GGA-PBEsol predicts that the (11-20) surface of AlGeO3 (space group P-31m) (9.7 Å film) has an ionization energy of 7.52 eV.

GGA-PBEsol predicts that the Ba1 O3 Pt1 Sr1 (100) surface (space group C2/m) (6.5 Å film) has an ionization energy of 2.19 eV.